{"compound": "ZrO2", "space_group": "Pca21", "system": "W on Zr's site", "method": "DD-RSH-CAM", "remark": "further charges may be stable", "trap level Et − Ev (+/2+) [eV]": 3.37, "trap depth Ec − Et (+/2+) [eV]": 3.08, "trap level Et − Ev (0/+) [eV]": 3.67, "trap depth Ec − Et (0/+) [eV]": 2.78, "trap level Et − Ev (−/0) [eV]": 4.97, "trap depth Ec − Et (−/0) [eV]": 1.48}
{"compound": "NaDySe2", "space_group": "R-3m", "system": "interstitial Se", "method": "HSE06 hybrid DFT", "remark": "further charges may be stable; 4f levels left out", "trap level Et − Ev (0/2+) [eV]": 0.32, "trap depth Ec − Et (0/2+) [eV]": 2.30, "trap level Et − Ev (2−/0) [eV]": 2.59, "trap depth Ec − Et (2−/0) [eV]": 0.03}
{"compound": "stannite CdCu2SiTe4", "space_group": "I-42m, #121", "system": "H_i", "method": "HSE06 hybrid DFT", "trap level Et − Ev (−/+) [eV]": 0.45, "trap depth Ec − Et (−/+) [eV]": 0.85}
{"compound": "PbNaB5O9", "space_group": "P2_1/c, #14", "system": "V_O, on the 4e position, fractional coordinates 0.43, 0.63, 0.73", "method": "r2SCAN with HSE06 band edges", "remark": "further charges may be stable", "trap level Et − Ev (0/2+) [eV]": 3.31, "trap depth Ec − Et (0/2+) [eV]": 2.64}
{"compound": "CaIn2S4 (calcium indium sulfide)", "space_group": "Cccm, #66", "system": "Ni_In", "method": "r2SCAN with HSE06 band edges", "trap level Et − Ev (0/+) [eV]": 0.34, "trap depth Ec − Et (0/+) [eV]": 2.77, "trap level Et − Ev (−/0) [eV]": 1.09, "trap depth Ec − Et (−/0) [eV]": 2.02, "trap level Et − Ev (2−/−) [eV]": 2.96, "trap depth Ec − Et (2−/−) [eV]": 0.15}
{"compound": "Ga4HgP4Se", "space_group": "R3m, #160", "system": "Se_P, 3a position with (x, y, z) = (0, 0, 0.05)", "method": "r2SCAN with HSE06 band edges", "remark": "further charges may be stable", "trap level Et − Ev (−/+) [eV]": 1.56, "trap depth Ec − Et (−/+) [eV]": 0.07}
{"compound": "RbLiMoO4", "space_group": "Cc", "system": "Ni on Li's site", "method": "r2SCAN with HSE06 band edges", "trap level Et − Ev (+/2+) [eV]": 0.92, "trap depth Ec − Et (+/2+) [eV]": 5.22, "trap level Et − Ev (0/+) [eV]": 3.70, "trap depth Ec − Et (0/+) [eV]": 2.44, "trap level Et − Ev (−/0) [eV]": 5.27, "trap depth Ec − Et (−/0) [eV]": 0.87}
{"compound": "ordered Bi2Se1.5S1.5", "space_group": "Pmc2_1, #26", "system": "V_Se, 2a position with (x, y, z) = (0, 0.05, 0.71)", "method": "HSE06 hybrid DFT", "remark": "further charges may be stable", "trap level Et − Ev (0/2+) [eV]": 1.42, "trap depth Ec − Et (0/2+) [eV]": 0.26}